Computed values

According to WC, zinc-blende AlAs (F-43m) (at 0.5 GPa) has a hole eff. mass (directional harmonic avg.) of 0.232 m_0. At the GGA-PBEsol level, GaBP2 (P-4m2) shows an average lattice thermal conductivity at 300 K of 78.64 W m-1 K-1, a κL perpendicular to c at 300 K of 88.25 W m-1 K-1, a lattice contribution to the c-axis thermal conductivity at 300 K of 59.42 W m-1 K-1 and a κl,avg (300 K, no isotope scattering) of 86.02 W m-1 K-1. According to LAK, HgCdTe2 (P-4m2, no. 115) has a mean atomic volume of 37.8 Å^3/atom. According to GGA-PBEsol, hcp Cd (P63/mmc) (-0.75% biaxial strain in the (10-10) plane) has an average Fermi velocity of 13.45 10⁵ m/s, a free-carrier plasma energy averaged over all directions of 8.128 eV, a directionally averaged resistivity–mean free path product of 11.34 10⁻¹⁶ Ω m² and a mean in-plane stress σ∥ (positive = tensile) of -0.953 GPa.